Al2GaN3 (P4/nmm, #129) / GGA-PBEsol (remark: without LO-TO splitting) / highest phonon wavenumber at q = 0 (without LO–TO splitting) 795 cm⁻¹
Ba2ZrTiS6 (Fm-3m) / r²SCAN / crystal density 4.218 g cm⁻³ / average nearest-neighbor distance 2.632 Å / a-axis lattice constant 9.846 Å / average distance from the S site to its 2 nearest neighbors 2.461 Å
HfZnZr (P63/mmc, #194) / r2SCAN+rVV10 / volume per atom 19.4 Å3/atom
GaIn5N6 (P31m, #157) / evGW@r2SCAN / calculated bandgap 0.39 eV
TaSe2H (R3m) / rVV10 / lowest optical phonon frequency at Γ (imaginary shown as negative) 145.6 cm⁻¹
F6LiSb (Fm-3m, #225) / PET-MAD-S 1.6 (machine-learned potential) / heat of formation -2.73 eV/atom
LuSb2Te2Y3 (Cm, #8) / GGA-PBEsol / volume per atom 28.0 Å3/atom
Ag2InGaO4 (P-3m1) / GGA-PBEsol / electron band mass 0.31 m_e
Al2CuSc3 (P4/mmm, #123) / SevenNet-l3i5 (machine-learned potential) / elastic modulus C44 42.85 GPa / polycrystalline Poisson's ratio ν (Hill average) 0.364 / polycrystalline longitudinal elastic wave velocity vl 5.607 km s⁻¹ / polycrystalline transverse sound velocity 2.591 km s⁻¹ / Debye temperature (elastic) 326.8 K
InMgRu (Pmmm, #47) / r²SCAN / crystal density 6.527 g cm⁻³ / average nearest-neighbor distance 2.706 Å / a-axis lattice constant 3.024 Å / b-axis lattice constant 4.477 Å / cell parameter along the c axis 4.514 Å / average distance from the In site to its 4 nearest neighbors 2.701 Å
half-Heusler TiRhSb (F-43m) / GGA-PBEsol / bulk modulus B 158 GPa
Cd2S3Se3Zn4 (P3m1, #156), +1% biaxial strain in the (10-10) plane / GGA-PBEsol / E(ε) − E(0) 1.511 meV per atom / direction-averaged in-plane stress σip (positive for tension) 1.070 GPa
CaAg2SiSe4 (I222) / TM / volume per atom 23.5 Å3/atom
As2OSSe (P1, #1) / SevenNet-0+D3(BJ) (machine-learned potential) (remark: doubtful: the cell and its end members may not have kept one structure) / As2OS2–As2OSe2 mixing energy (P1 endmembers as reference) 5.183 meV per atom
chalcopyrite As2GeMg / GGA-PBEsol / calculated lowest direct bandgap 0.681 eV
FInMoO4 (C2/m, #12) / r²SCAN / lowest optical phonon frequency at Γ (imaginary shown as negative) 11.94 cm⁻¹ / mean high-frequency relative permittivity 2.916 / static refractive index n(0) averaged over directions 1.708